compound & space group & functional & K$_{0}$ [GPa] \\
\hline
In$_{2}$Zn$_{7}$As$_{2}$Se$_{7}$ & F222 & r2SCAN meta-GGA & 62 \\